With r2SCAN, we obtain for a (010) slab of AuAg3 intermetallic (space group #12) (7.2 Å film) a calculated E_gap of 0.00 eV. With HSEsol, we obtain for a substitutional lutetium impurity at the yttrium site in scheelite-type yttrium vanadate (1 in 8) a calculated width of the largest electronic gap close to EF of 4.298 eV and a calculated occupied-unoccupied gap of 4.298 eV. When undoped YVO4 (I41/amd) is measured, the band gap is 3.5 eV (host of activated phosphor). Calculations on Mg2Al2Se3Te2 (space group P-3m1) with MACE-MPA-0+D3(BJ) (machine-learned potential) yield a bulk modulus B0 of 37 GPa. With PBEsol, we obtain for a (100) slab of EuRhSi3 (europium rhodium silicide) (space group #107) (8.3 Å film) a net magnetization of 1.36 μB per atom. Calculations on Au7Ag2In2 (space group C2/m) with PBEsol (remark: without LO-TO splitting) yield a highest Γ-point phonon frequency of 186 1/cm. With r2SCAN, we obtain for the (100) surface of Cd2OSe (space group Cmc21) (3.7 Å film) an ionization potential (IP) of 6.01 eV. Calculations on the (001) surface of YTiF6 (space group Fm-3m) (12.4 Å film) with r2SCAN yield a net magnetization of 0.12 μB per atom. Calculations on the (100) surface of MgTe (space group P42/mnm) (7.8 Å film) with PBEsol yield an electron affinity χ of 3.19 eV. Calculations on YNi4Si (yttrium nickel silicide) (space group #65) with r2SCAN yield a cell parameter a of 5.032 Å, a lattice parameter b of 8.117 Å, a c-axis length of 3.913 Å, a ρ of 7.311 g/cm³, a mean NN distance of 2.428 Å and an average bond length from Si to its 8 closest atoms of 2.364 Å. With LDA, we obtain for a substitutional phosphorus impurity at the germanium site (next to 1 Ge, 1 Si and 2 Sn) in Si3Ge2Sn (space group #8) (1 in 12) a calculated width of the largest electronic gap close to EF of 0.206 eV and a calculated occupied-unoccupied gap of 0.000 eV. With HSE06, we obtain for a substitutional cadmium impurity at the silver site (site 3 of 3) in AuAg5In2 intermetallic (space group #55) (1 in 20) (remark: doubtful: it includes the strain energy of another functional's geometry) a ΔE_sub of 0.03 eV. Calculations on a substitutional vanadium impurity at the molybdenum site in HfMoN2 (hafnium molybdenum nitride) (space group #187) (12.5% V) with PBEsol yield an average DOS within approximately ±0.4 eV of the Fermi level of 0.441 states/eV per atom. Calculations on Hf substituting for Sc (12-fold site) in Sc4O (space group Pm-3m) (1 in 32) with r2SCAN+rVV10 yield a ΔE_sub of -0.01 eV. With HSE06, we obtain for a (010) thin film of AuSn4 intermetallic (about 12 Å thick, with Ge for the outermost Sn) a work function of 4.30 eV. Calculations on a Pb3Sn2SeTe4(100) slab (space group #44) (4.5 Å film) with r2SCAN yield an ionization potential (IP) of 4.61 eV. With HSE06, we obtain for neutral palladium on the nickel site in PdNi2Si2 (palladium nickel silicide) (space group #127) (30-atom cell) an average DOS within approximately ±0.4 eV of the Fermi level of 0.114 states/eV per atom.